Simulation summary

Be5 Sc1 in #191 was studied in r2SCAN, where its mean imaginary part of the interband dielectric function from 800 to 2500 nm equals 17.

Within HSE06, Cl6 K1 Ru1 in #148 is found to have a calculated smallest direct band-gap energy E$_{g}$,dir of 1.84 eV.